trigonal GaAlNAs (P3m1), arsenic-site selenium, substituted fraction x = 1/9 by PBE → a-axis lattice constant 3.643 Å, c-axis lattice parameter 5.997 Å, average nearest-neighbor distance at the 4-coordinate dopant site 2.467 Å, change in cell volume per atom 0.707 %
tetragonal WGeSi (I4mm) by PBE → a-axis lattice constant 3.286 Å, c-axis lattice parameter 8.081 Å